Calculated properties

crystal, case, theory, remark, result
bare Ru(0001) surface, "surface Ru atom (bonded to 9 Ru, and to N of the adsorbate; 0.1 Å above the adsorbate-free surface's top heavy atom) beside intact adsorbed tBuNH2, areal coverage of 0.99 per square nanometer", r2SCAN ΔSCF on r2SCAN+rVV10 geometries, "its lab check passed, but had no case like this", "EB(Ru 3d5/2) (EF = 0, calibrated to one experimental line) 279.82 eV; Ru 3d5/2 chemical shift referenced to the substrate's own Ru 3d5/2 line -0.18 eV; Ru 3d5/2 CLS in the initial-state approximation, relative to the substrate peak -0.15 eV; Ru 3d5/2 final-state shift vs. the substrate line -0.03 eV"
clean RuAl(110) slab, "surface Ru atom (bonded to 6 Al and 4 Ru, and to N of the adsorbate; 0.3 Å above the adsorbate-free surface's top heavy atom) beside intact adsorbed NO, areal coverage of 1.00 per square nanometer", r2SCAN ΔSCF on r2SCAN+rVV10 geometries, "its lab check passed, but had no case like this; its calibration, in a metal, may not carry over; at best metastable, as a reacted form is lower", "EB(Ru 3d5/2) (EF = 0, calibrated to one experimental line) 279.93 eV"